formula	space group	case	theory	result
AlN	P63mc	wurtzite structure, under a constant hydrostatic pressure of 4 GPa, in shear on (0001) along [1-100], other stresses relaxed, stress and strain counted from the hydrostatic state	r²SCAN	Cauchy shear stress τ under 1.4% shear deformation 1.76 GPa; Cauchy shear stress τ under 3.5% shear deformation 4.36 GPa; Cauchy shear stress τ under 7% shear deformation 8.48 GPa; Cauchy shear stress τ under 10.5% shear deformation 12.2 GPa; Cauchy shear stress τ under 14% shear deformation 15.3 GPa; Cauchy shear stress τ under 17.5% shear deformation 17.9 GPa
Si	Fd-3m, no. 227	shear plane (111), shear direction [11-2], remaining stresses zero	r²SCAN	Cauchy shear stress τ under 21% shear deformation 8.23 GPa; Cauchy shear stress τ under 24.5% shear deformation 8.64 GPa; Cauchy shear stress τ under 28% shear deformation 9.03 GPa; Cauchy shear stress τ under 31.5% shear deformation 9.21 GPa; Cauchy shear stress τ under 35% shear deformation 9.25 GPa; Cauchy shear stress τ under 38.5% shear deformation 9.24 GPa